Simulation summary

crystal & symmetry & system & functional & remark & surface energy γ [J/m2] \\
\hline
Li$_{2}$HfI$_{6}$(11-26) slab & R-3 & - & r2SCAN+D4 & - & 0.2 \\
Nb$_{36}$GaSi$_{23}$(201) slab & Pmm2 & - & r²SCAN & - & 2.4 \\
W$_{31}$Ag(311) slab & Fm-3m & - & r²SCAN & - & 3.8 \\
LaCuI(0001) slab & P-3m1 & - & r2SCAN+rVV10 & - & 0.1 \\
GaAsO$_{4}$(110) slab & C222$_{1}$ & - & r²SCAN & - & 0.8 \\
AgGeSiP$_{3}$(001) slab & Cm & - & r²SCAN & - & 0.7 \\
Pb$_{5}$Te$_{7}$(101) slab & C2/m & - & r2SCAN+rVV10 & perhaps lowered by a distortion & 0.2 \\
Mg$_{8}$Sn(110) slab & Cmcm & - & r²SCAN & - & 0.6 \\
BaCuO$_{2}$(101) slab & Cmcm & - & r²SCAN & - & 0.6 \\
Sc$_{3}$AlO(110) slab & Pm-3m & - & r²SCAN & - & 1.6 \\
MgZrAg(001) slab & P4/nmm & - & r²SCAN & - & 0.8 \\
BaAu2Sb2 & P21/m & (100) surface & r2SCAN+rVV10 & - & 0.7 \\